First-principles data

Al8Fe3 (space group C2/c); DFT-r2SCAN; maximum spin moment within an atomic sphere: 1.18 Bohr magnetons
C15 Co2Ti (space group Fd-3m); DFT-r2SCAN; compression modulus: 178 GPa
PbFe3O13P3 (space group P21/m); r²SCAN+U; Pb-site Vzz: 4.38 ×10²¹ V/m²; asymmetry parameter η of the Pb EFG tensor: 0.30
ReFeP (space group Pnma); DFT-r2SCAN; computed band gap including spin-orbit coupling: 0.00 eV